Task: estimate the transition-state theory on r2SCAN+rVV10 result for the reaction O-H* + HfCl4 → O-HfCl3* + HCl at a full inhibitor layer of CF3COOH (bound by CF3COOH + OH* → C2O2F3* + H2O; 3.4 per nm²) on a-SiO2 with an OH site density of 4.1 sites/nm² (A = 1.45 nm², P = 10 Pa) (remark: not checked against measurements; one patch of a glass that a learned potential made; the slab has a lower form; with estimated vibrations).
Answer: activation energy for reaction out of the adsorbed state from the Arrhenius equation at 250 °C 1.26 eV, log10 of the first-order pre-exponential factor for reaction of the adsorbed species in s⁻¹ at 250 °C 13.1, log k (base 10, k in s⁻¹) for the surface reaction from the adsorbed state at 250 °C 1.0, log10 of the rate constant of the reverse reaction in s⁻¹ at 250 °C 12.5 and log10 of the probability of reaction per gas-surface collision at 250 °C -9.8

Task: estimate the transition-state theory on r2SCAN+rVV10 result for the reaction [C2F3O2]* + Ru(tmm)(CO)3 → [C2F3O2]Ru(tmm)(CO)2* + CO (Ru(tmm)(CO)3 = tricarbonyl(trimethylenemethane)ruthenium) at a full inhibitor layer of CF3COOH (bound by CF3COOH → C2O2F3* + ½ H2; 6.3 per nm²) on bare Ru(0001) slab (A = 1.57 nm², P = 10 Pa) (remark: not checked against measurements; a higher saddle may lie on the way; a spectator ligand has slipped on or left its metal; with estimated vibrations).
Answer: activation energy for reaction out of the adsorbed state from the Arrhenius equation at 250 °C 3.00 eV, log10 of the first-order pre-exponential factor for reaction of the adsorbed species in s⁻¹ at 250 °C 12.5, log k (base 10, k in s⁻¹) for the surface reaction from the adsorbed state at 250 °C -16.5, log10 of the rate constant of the reverse reaction in s⁻¹ at 250 °C 7.9 and log10 of the probability of reaction per gas-surface collision at 250 °C -31.6

Task: estimate the transition-state theory on rev-vdW-DF2//r2SCAN+rVV10 result for the reaction Ru(EtCp)2 → C14H17Ru* + H* (by C-H scission; Ru(EtCp)2 = bis(ethylcyclopentadienyl)ruthenium) at a full inhibitor layer of bis(dimethylamino)dimethylsilane (bound by SiMe2(NMe2)2 → SiC4H12N* + C2H6N*; 1.3 per nm²) on bare W(110) (1.48 nm² cell, gas at 10 Pa) (remark: not checked against measurements; an unconfirmed saddle; the inhibitors move aside, over an unknown barrier; with estimated vibrations).
Answer: activation energy for reaction out of the adsorbed state from the Arrhenius equation at 250 °C 1.16 eV, log k (base 10, k in s⁻¹) for the surface reaction from the adsorbed state at 250 °C 1.5, log10 of the rate constant of the reverse reaction in s⁻¹ at 250 °C 4.4 and log10 of the probability of reaction per gas-surface collision at 250 °C -11.8

Task: estimate the transition-state theory on optB88-vdW//r2SCAN+rVV10 result for the reaction N-H* + Hf(NMe2)4 → N-Hf(NMe2)3* + HNMe2 (Hf(NMe2)4 = tetrakis(dimethylamido)hafnium) at a full inhibitor layer of hexafluoroacetylacetone (enol) (bound by Hhfac + NH2* → C5HO2F6* + NH3; 1.7 per nm²), less one molecule per cell, on a-Si3N4 slab terminated by NH2 (4.3 nm⁻²) and NH (4.3 nm⁻²) (A = 1.16 nm², P = 10 Pa) (remark: not checked against measurements; its edge-sharing tetrahedra may be unusually reactive; one patch of a glass that a learned potential made; the slab has a lower form; with estimated vibrations).
Answer: activation energy for reaction out of the adsorbed state from the Arrhenius equation at 250 °C 0.52 eV, log k (base 10, k in s⁻¹) for the surface reaction from the adsorbed state at 250 °C 5.7, log10 of the rate constant of the reverse reaction in s⁻¹ at 250 °C 8.4 and log10 of the probability of reaction per gas-surface collision at 250 °C -1.7